Computed values

When ordered Cs₀.₅Rb₁.₅KTlTe₂ in Pm is calculated with DFT-HSE06, the average distance from the K site to its 3 nearest neighbors is 3.541 Å.